When the (001) surface of NaBr (Fm-3m) is measured, the surface energy is 0.178 J/m² ((001) face, extrapolated to 0 K, cleavage or contact angle).
Q: What does DFT-PBE give for the (001) surface of rock-salt NaBr (Fm-3m) (8.9 Å film) (remark: doubtful: it includes the strain energy of another functional's geometry)?
A: The specific surface energy is 0.1 J m⁻².

Q: What does DFT-PBEsol give for the (100) surface of Pb6S5Se (C2/m) (6.3 Å film)?
A: The specific surface energy is 0.7 J m⁻².

Q: What does EAM (force field) give for the Co₄Fe (100) surface (C2/m) (7.1-Å-thick slab)?
A: The specific surface energy is 2.2 J m⁻².

Q: What does MACE-MPA-0 (machine-learned potential) give for the tetragonal HfO₂ (100) surface (7.1-Å-thick slab)?
A: The specific surface energy is 1.0 J m⁻².